Q: What does r²SCAN give for CaBaO2 (P4/mmm)?
A: The mean atomic volume is 18.0 Å^3/atom.

Task: estimate the HSE06 result for potassium hexafluorotantalate (KTaF6) (R-3m).
Answer: strong optical absorption onset E_onset at 10 μm⁻¹ 8.742 eV, spectral reflectance at 589 nm 2.908 %, refractive index at 589 nm 1.411, extinction coefficient κ (λ = 589 nm) 0.000, refractive index at 193 nm 1.525 and extinction coefficient κ (λ = 193 nm) 0.000